Calculated properties

MACE-MPA-0 (machine-learned potential) gives TaNb3O10 (P1) an energy of mixing from Nb2O5 and Ta2O5 in the C2/c structure of -0.584 meV/atom.